Simulation summary

We ran r2SCAN ΔSCF on r2SCAN+rVV10 geometries on a C atom (in C9H24N3Zr; bonded to 2 H, N and C; one of 3 alike) of the adsorbed product of the step O-H* + Zr(NEtMe)4 → O-Zr(NEtMe)3* + HNEtMe on hydroxylated α-cristobalite SiO2(101) (single silanols, 4.9 OH/nm²) (areal coverage of 0.61 per square nanometer) (remark: not checked against measurements; the product may have lower forms) and found that its core-level C 1s binding-energy shift (relative to C bonded to 2 H, N and C in gaseous Zr(NEtMe)4) is 0.06 eV, its initial-state part of the C 1s shift (relative to C bonded to 2 H, N and C in gaseous Zr(NEtMe)4) is 0.56 eV and its final-state (screening) part of the C 1s shift (relative to C bonded to 2 H, N and C in gaseous Zr(NEtMe)4) is -0.50 eV.